DFT results

Q: What does r2SCAN give for Br trapped at a vacancy of Al in RhAl (Pm-3m) (remark: not checked against measurements; the small cell strains the interstitial, raising its energy)?
A: The log10 of the vacancies per host atom needed to trap half of the Br (100 °C) is -77.5, the log10 of the vacancies per host atom needed to trap half of the Br (400 °C) is -42.9 and the log10 of the vacancies per host atom needed to trap half of the Br (800 °C) is -26.9.

Task: estimate the r2SCAN+rVV10 on rescaled r2SCAN geometries result for Br bound to the Ta vacancy in hexagonal TaN (P-62m, No. 189) (the lowest of the inequivalent Ta sites) (remark: not checked against measurements; the small cell strains the interstitial, raising its energy; includes the vacancy's move to another kind of site).
Answer: log10 of the vacancies per host atom needed to trap half of the Br (100 °C) -70.1, log10 of the vacancies per host atom needed to trap half of the Br (400 °C) -39.1 and log10 of the vacancies per host atom needed to trap half of the Br (800 °C) -24.7

Task: estimate the PBEsol on rescaled r2SCAN geometries result for Br trapped at a vacancy of Ru in RuSi (Pm-3m) (remark: not checked against measurements; the small cell strains the interstitial, raising its energy).
Answer: log10 of the vacancies per host atom needed to trap half of the Br (100 °C) -74.0, log10 of the vacancies per host atom needed to trap half of the Br (400 °C) -41.1 and log10 of the vacancies per host atom needed to trap half of the Br (800 °C) -25.9

Task: estimate the r2SCAN result for Br bound to the Mo vacancy in orthorhombic MoN (Pnma, No. 62) (remark: not checked against measurements; the small cell strains the interstitial, raising its energy; the small cell strains the trapped impurity, raising its energy).
Answer: log10 of the vacancies per host atom needed to trap half of the Br (100 °C) -33.5, log10 of the vacancies per host atom needed to trap half of the Br (400 °C) -18.6 and log10 of the vacancies per host atom needed to trap half of the Br (800 °C) -11.7

Q: What does r2SCAN+rVV10 on rescaled r2SCAN geometries give for Br trapped at a vacancy of Al in IrAl (Pm-3m) (remark: not checked against measurements; the real crystal is probably full of vacancies, unlike this ideal one; the small cell strains the interstitial, raising its energy)?
A: The log10 of the vacancies per host atom needed to trap half of the Br (100 °C) is -74.8, the log10 of the vacancies per host atom needed to trap half of the Br (400 °C) is -41.3 and the log10 of the vacancies per host atom needed to trap half of the Br (800 °C) is -25.7.

Task: estimate the PBEsol on rescaled r2SCAN geometries result for Br bound to the Os vacancy in cubic OsAl (Pm-3m, No. 221) (remark: not checked against measurements; the small cell strains the interstitial, raising its energy).
Answer: log10 of the vacancies per host atom needed to trap half of the Br (100 °C) -82.3, log10 of the vacancies per host atom needed to trap half of the Br (400 °C) -46.1 and log10 of the vacancies per host atom needed to trap half of the Br (800 °C) -29.3

Q: What does RPBE on rescaled r2SCAN geometries give for Br bound to the Si vacancy in orthorhombic TiSi2 (Cmcm, No. 63) (the lowest of the inequivalent Si sites) (remark: not checked against measurements; the lowest interstitial has a host atom off its site, which may take a high barrier to reach; includes the vacancy's move to another kind of site)?
A: The log10 of the vacancies per host atom needed to trap half of the Br (100 °C) is -63.5, the log10 of the vacancies per host atom needed to trap half of the Br (400 °C) is -35.2 and the log10 of the vacancies per host atom needed to trap half of the Br (800 °C) is -22.1.